With PBE0-D3(BJ)/SMD//B3LYP-D4, we obtain for Ge–H bond cleavage by F⁻ in the germanium cluster model Ge(GeH3)F2–H in aqueous solution (microsolvated by 3 extra waters, 1 mol/L etchant, associative route) (remark: this method missed its lab check; no saddle was found, so a constrained structure stands in for it; in ωB97M-V/SMD it lies below a neighboring minimum, so is no barrier from that side) a Gibbs energy of the first transition state relative to the separated reactants (Ge-F forms, 25 °C) of 34.7 kJ/mol.